Task: estimate the r2SCAN meta-GGA result for nitrogen on the oxygen site with added hydrogen near the interface of a-Al2O3 on a-In3GaZn2O8 (distance from interface 1 into the amorphous In3GaZn2O8: 6.9 Å) (remark: one site in one model; the glass itself may hold the carrier; includes a wider rearrangement of the stack; an unsure charge correction; its depth differs with its charge; the same calculation in HSE06 missed its lab check).
Answer: transition level above valence band of amorphous In3GaZn2O8 (+6/+5) 0.64 eV and transition level above valence band of amorphous In3GaZn2O8 (+5/0) 0.67 eV

Task: estimate the HSE06 hybrid DFT result for carbon on the oxygen site with added hydrogen near the interface of a-HfO2 on a-In3GaZn2O8 (distance from interface 1 into the amorphous In3GaZn2O8: 2.5 Å) (remark: one site in one model; one charge is only metastable; the glass itself may hold the carrier; includes a wider rearrangement of the stack; this method missed its lab check).
Answer: transition level above valence band of amorphous In3GaZn2O8 (+2/+1) 2.33 eV and transition level above valence band of amorphous In3GaZn2O8 (+1/0) 3.09 eV